Calculated properties

LiAgSO4(100) (space group I-4), 7.6 Å film by MS0 → electron affinity (EA) 3.55 eV
Nd2O2S (space group P-3m1), (10-11) surface, 9.0 Å film by GGA-PBEsol → electron affinity (EA) 1.53 eV
Cs2AgCuO4(010) (space group Amm2), 13.0 Å film by r²SCAN → electron affinity (EA) 2.88 eV
Zn5S3Se2(010) (space group Imm2), 9.7 Å film by sX-LDA → electron affinity (EA) 3.64 eV
NaGaSi (space group P63/mmc), (11-20) surface, 4.1 Å film by GGA-PBEsol → electron affinity (EA) 2.68 eV
4H-cadmium bromide, two-dimensional structure, 1 layer by vdW-DF-cx → electron affinity (EA) 4.07 eV
AsSeCl (space group C2/m), sheet, 2 layers by HSE06+D3 → electron affinity (EA) 4.69 eV
4H-silver iodide (space group P63mc), two-dimensional structure, 1 layer by LDA → electron affinity (EA) 3.96 eV